Simulation summary

fluorinated rutile GeO2(110), with 5.6 terminal F and 5.6 bridging F per nm², etch step *GeF2 + HF(g) → *GeF2-F + H (on 1 O) (HF splitting its H-F bond), at a site with one Ge that starts bonded to O at 1.84, O at 1.84, O at 1.86, O at 1.86, F at 1.92 and F at 1.92 Å, 1.07 nm² cell by r2SCAN+rVV10 (remark: other bonds change too; sensitive to the slab's thickness) => Ge-F distance at the transition state (a bond that the reaction forms) 1.89 Å, scissile F–H bond length in the transition structure 1.18 Å, lower limit on the imaginary-mode frequency νi at the saddle point 775 cm⁻¹
Si₀.₅Ge₀.₅(100)-(2×1), with one H on each dimer atom, etch step (*Si)GeF3 + HF(g) → *SiH + GeF4(g) (HF breaking the last Ge-Si back bond; once the site has reacted with 2 HF), reactant-state bonds at one Ge centre: r(Ge–F) = 1.72/1.74/1.74 Å, r(Ge–Si) = 2.39 Å, cell area = 1.22 nm² by r2SCAN+rVV10 (remark: one random arrangement of the alloy) => Ge-F separation at the saddle point (bond formed in the reaction) 1.99 Å, Si-H separation at the saddle point (bond formed in the reaction) 1.75 Å, F-H separation at the saddle point (bond broken in the reaction) 1.34 Å, Ge-Si separation at the saddle point (bond broken in the reaction) 2.68 Å, lower bound on the imaginary frequency of the first-order saddle point 1004 cm⁻¹
Ge(111) surface with each topmost Ge atom bonded to one H atom, etch step (*Ge)3Ge(OH) + HF(g) → (*Ge)2GeF(OH) + *GeH (HF breaking the Ge-Ge back bond), cell area 1.25 nm² by r2SCAN+rVV10 => Ge-F distance at the transition state (a bond that the reaction forms) 2.03 Å, Ge-H distance at the transition state (a bond that the reaction forms) 1.76 Å, scissile F–H bond length in the transition structure 1.18 Å, scissile Ge–Ge bond length in the transition-state geometry 3.07 Å, lower limit on the imaginary-mode frequency νi at the saddle point 754 cm⁻¹
dimer-reconstructed Si(100)-(2×1) surface with each dimer atom capped by one F, etch step (*Si)GeF3 + HF(g) → *SiH + GeF4(g) (HF breaking the last Ge-Si back bond; once the site has reacted with 2 F2; Ge in place of the reacting Si atom), 1.18 nm² supercell by r2SCAN+rVV10 => Ge-F separation at the saddle point (bond formed in the reaction) 2.05 Å, Si-H separation at the saddle point (bond formed in the reaction) 1.77 Å, F-H separation at the saddle point (bond broken in the reaction) 1.28 Å, Ge-Si separation at the saddle point (bond broken in the reaction) 2.69 Å, lower bound on the imaginary frequency of the first-order saddle point 1052 cm⁻¹